Task: estimate the r2SCAN+rVV10 result for a slab model of the monoclinic Hf₀.₅Zr₀.₅O₂ (1̄01) surface (P21/c, free-standing, 6 cation layers) (Hf and Zr in alternate planes, bare) (remark: not checked against measurements).
Answer: size of the in-plane polar shift between the cation and anion sublattices in the middle of the film 0.067 angstrom and mid-film cation–anion polar displacement (out-of-plane magnitude) 0.000 angstrom

Q: What does r2SCAN+rVV10 give for a free-standing (010) film of 2 cation layers cut from monoclinic (P21/c) HfO2 (bare) (remark: not checked against measurements; it may have no barrier to the lower form; only metastable)?
A: The size of the in-plane polar shift between the cation and anion sublattices in the middle of the film is 0.162 angstrom and the mid-film cation–anion polar displacement (out-of-plane magnitude) is 0.000 angstrom.

Q: What does r2SCAN+rVV10 give for a free-standing (010) film of 6 cation layers cut from monoclinic (P21/c) ZrO2 (with 2 × (O replaced by NH) on each face per 27 Å² cell) (remark: not checked against measurements)?
A: The size of the in-plane polar shift between the cation and anion sublattices in the middle of the film is 0.034 angstrom and the mid-film cation–anion polar displacement (out-of-plane magnitude) is 0.000 angstrom.

Task: estimate the r2SCAN+rVV10 result for free-standing TiO₂ in the rutile structure (P42/mnm, (100) slab, thickness = 6 cation layers) (2×2 cell, with 1 NH3 taken up on each face per 54 Å² cell) (remark: not checked against measurements).
Answer: size of the in-plane polar shift between the cation and anion sublattices in the middle of the film 0.083 angstrom and mid-film cation–anion polar displacement (out-of-plane magnitude) 0.000 angstrom